Calculated properties

TiV2S4Se2 (P-3m1), on the lattice of TiSn2S4Se2 by r2SCAN+rVV10 (remark: without LO-TO splitting) -> ω_max(Γ) 322 cm-1
FrK3Br4 (Cmmm) by HISS+SOC (remark: doubtful) -> orientationally averaged effective hole mass (harmonic average) 1.357 m₀
MgIn3 (Fmmm) by r2SCAN+rVV10+SOC -> volume 24 Å3/atom
Sn3PbGe4Si4 (P1) by HSE06 (remark: doubtful) -> calculated E_gap 0.4 eV